Computed values

La₄PtSeS₂ in Imma (Imma-ordered, unlike-pair fraction 46%) was studied in r²SCAN+SOC, where its DOS near EF (about ±0.4 eV) equals 0.649 states/eV per atom.
Mg₂HfZrRh₂Ga₂ in Fmm2 was studied in BEEF-vdW, where its DOS near EF (about ±0.4 eV) equals 0.505 states/eV per atom.
Nb₃Ru₅Ni₄ in Pmmm ((100) in-plane biaxial strain of -3%) was studied in AM05, where its DOS near EF (about ±0.4 eV) equals 0.853 states/eV per atom.
Cu₅Ag₅Sn₂ in Pmmm (in the Ag₅Pd₅Sn₂ lattice) was studied in r²SCAN, where its DOS near EF (about ±0.4 eV) equals 0.292 states/eV per atom.